| formula | case | method | remark | result |
|---|---|---|---|---|
| MgZnO2 (Pmc21) with In on 6.25% of the Mg sites (1.3×10²¹ cm⁻³) | ordered alloy, periodic array of neutral dopants, at the undoped r2SCAN lattice, no spin-orbit coupling | TASK on r²SCAN geometries | the same calculation in HSE06 missed its lab check | optical mass for E ∥ a in the rigid-band model of the undoped crystal at matched electron density 0.502 m₀; rigid-band electron optical mass along [010] of the dopant-free host at the same carrier concentration 0.531 m₀; c-axis electron conductivity mass of the pristine host under equivalent rigid-band n-type doping 0.513 m₀ |
| β-Ga2O3 (C2/m) with Nb on 1.67% of the Ga sites (6.3×10²⁰ cm⁻³) | periodic array of neutral dopants, site beside 6 O, at the undoped r2SCAN lattice, site symmetry m, no spin-orbit coupling | TASK on r²SCAN geometries | the same calculation in HSE06 missed its lab check; dopant states pin the Fermi level, so the carrier count is an estimate | optical mass for E ∥ a in the rigid-band model of the undoped crystal at matched electron density 0.376 m₀; rigid-band electron optical mass along [010] of the dopant-free host at the same carrier concentration 0.364 m₀; rigid-band electron optical mass normal to the (001) plane of the dopant-free host at the same carrier concentration 0.355 m₀ |